Calculated properties

formula	symmetry	method	result	lab value
ZnPt3O6	Cmmm, orthorhombic	r²SCAN+U	density ρ 11.06 g cm⁻³	-
BiInSnGeTe6	R3, rhombohedral	r²SCAN+rVV10	density ρ 6.29 g cm⁻³; signed distance to the hull of all other phases (positive above) 27 meV/atom; atomisation energy per atom 3.01 eV/atom	-
ordered Na0.5Li0.5C6	P6/mmm, hexagonal	DFT (r2SCAN)	density ρ 2.21 g cm⁻³; signed distance to the hull of all other phases (positive above) 9 meV/atom; atomisation energy per atom 6.72 eV/atom; DOS(EF) 0.17 per eV per atom	-
TbScB4	P6/mmm, hexagonal	DFT (r2SCAN)	density ρ 6.15 g cm⁻³; signed distance to the hull of all other phases (positive above) 22 meV/atom; DOS(EF) 0.30 per eV per atom	-
NiRhO3	R-3, rhombohedral	DFT (r2SCAN)	density ρ 6.88 g cm⁻³; atomisation energy per atom 4.68 eV/atom	-
Ti4O5	I4/m, tetragonal	r²SCAN+U	density ρ 4.74 g cm⁻³	-
SrPd2Al2	P4/nmm, tetragonal	DFT (r2SCAN)	density ρ 5.87 g cm⁻³; signed distance to the hull of all other phases (positive above) 14 meV/atom; atomisation energy per atom 4.21 eV/atom; DOS(EF) 0.49 per eV per atom	-
Ra3Bi4O12	P4/mmm	DFT (r2SCAN)	density ρ 8.82 g cm⁻³; signed distance to the hull of all other phases (positive above) 25 meV/atom; atomisation energy per atom 4.20 eV/atom; DOS(EF) 0.08 per eV per atom	-
Cu2In3Sn	R3m, rhombohedral	DFT (r2SCAN)	density ρ 7.74 g cm⁻³; signed distance to the hull of all other phases (positive above) 10 meV/atom; atomisation energy per atom 3.08 eV/atom; DOS(EF) 0.32 per eV per atom	-
BeSiN2	P-4m2, tetragonal	DFT (r2SCAN)	density ρ 3.27 g cm⁻³; signed distance to the hull of all other phases (positive above) 9 meV/atom; atomisation energy per atom 5.90 eV/atom	BeSiN2 (wurtzite, P63mc): density 3.24 g/cm³ (X-ray density)
Zr2CdC	R-3m, rhombohedral	DFT (PBEsol)	density ρ 7.21 g cm⁻³; signed distance to the hull of all other phases (positive above) -38 meV/atom; DOS(EF) 0.42 per eV per atom	-
CaMgTe2	R-3m, rhombohedral	r²SCAN+rVV10	density ρ 4.59 g cm⁻³; signed distance to the hull of all other phases (positive above) 34 meV/atom; atomisation energy per atom 3.70 eV/atom	-
1T-PdS2	-	DFT (r2SCAN)	density ρ 4.77 g cm⁻³; signed distance to the hull of all other phases (positive above) 109 meV/atom; atomisation energy per atom 3.57 eV/atom	PdS2 (Pbca): density 4.75 g/cm³
TiNb3Al20	P312, trigonal	DFT (r2SCAN)	density ρ 3.74 g cm⁻³; signed distance to the hull of all other phases (positive above) 89 meV/atom; atomisation energy per atom 4.22 eV/atom; DOS(EF) 0.45 per eV per atom	-
AlVO4	Cmcm	r²SCAN+U	density ρ 3.65 g cm⁻³	-
hexagonal perovskite Ba5Ta4O15	-	DFT (r2SCAN)	density ρ 7.94 g cm⁻³; signed distance to the hull of all other phases (positive above) -41 meV/atom; atomisation energy per atom 6.84 eV/atom	-